Computed values

PBEsol predicts that a (001) surface slab of Y$_{2}$PtSi (ca. 7 Å thick, in the ordered crystal's own setting, outermost Y sites occupied by La) has a density of states N(E) averaged over approximately E$_{F}$ ± 0.2 eV of 0.369 states/eV per atom.
r2SCAN predicts that a (11-20)-oriented LaIrGe surface [P6$_{3}$/mmc] (film 8.5 angstroms in thickness) has a work function φ of 3.7 eV.
vdW-DF3-opt2 predicts that palladium replacing tin (PdSn) in NiAs-type AuSn (Pd doping level: 25%) has a density of states N(E) averaged over approximately E$_{F}$ ± 0.4 eV of 0.465 states/eV per atom.
PBEsol gives a neutral interstitial neon atom (Ne$_{\mathrm{i}}$) in TiTaAlC [P-6m2] (32-atom host supercell, chemical potentials taken from the elemental phases) a formation enthalpy of 5.3 eV.
r2SCAN predicts that V$_{12}$Al$_{3}$Ge [Pmmm] has a lattice parameter a of 4.691 Å, a b-axis length of 4.746 Å and a lattice constant c of 9.752 Å.
HSE06 predicts that a (001)-oriented CaMgS$_{2}$ surface [Cmcm] (film 8.2 angstroms in thickness) has an average distance from each atom to its closest neighbor of 2.540 Å, a slab thickness between the outermost nuclei of 5.700 Å and a minimum distance between any two atoms of 2.424 Å.
HSE06 predicts that a (100)-oriented Cd$_{4}$ZnS$_{4}$Te surface [I-4m2] (film 8.3 angstroms in thickness) has an electron affinity of 3.8 eV.
PBEsol+DMFT gives a (11-20)-oriented MnFeCoNi surface [P3m1] (film 3.7 angstroms in thickness) a largest persistent d-electron local moment in the paramagnet of 3.967 Bohr magnetons and a largest instantaneous d-electron local moment of 4.045 Bohr magnetons.
r²SCAN+SOC gives potassium silver trifluoride [Pnma] a density of states N(E) averaged over approximately E$_{F}$ ± 0.4 eV of 0.288 states/eV per atom.
PBEsol predicts that a (101) film of Mg3Zr4 (about 9 Å thick ({771} on the underlying cubic axes), with Li for the outermost Mg) has a work function φ of 3.4 eV.
MVS predicts that cobalt replacing silver (CoAg) in silver thioaluminate [P3m1] (Co doping level: 11.1%) has a net spin magnetization integrated over the cell of 1.999 Bohr magnetons and a highest spin magnetic moment among all atomic sites of 1.955 Bohr magnetons.
r2SCAN gives N substituting for O (2-fold site) in Ba5V5O14 [P-3m1] (1 in 14) an energy of substitution of 3.0 eV.
r2SCAN gives a neutral Nb-on-Ta antisite (site 2 of 2) in Ta2NbWSi8 [P2/m] (24-atom cell) a density of states N(E) averaged over approximately E$_{F}$ ± 0.4 eV of 0.249 states/eV per atom.
TM gives BaCoSi [P4/nmm] a density of states N(E) averaged over approximately E$_{F}$ ± 0.4 eV of 0.695 states/eV per atom and a highest spin magnetic moment among all atomic sites of 0.000 Bohr magnetons.
MS1 gives Ag$_{3}$AuS$_{2}$ [Ibam] an effective mass of electrons of 0.55 m₀.
LDA gives a neutral interstitial hydrogen atom (H$_{\mathrm{i}}$) in Y$_{2}$ZnIn [Fm-3m] (32-atom host supercell, chemical potentials taken from the elemental phases) (remark: doubtful: it includes the strain energy of another functional's geometry) a formation enthalpy of -0.4 eV.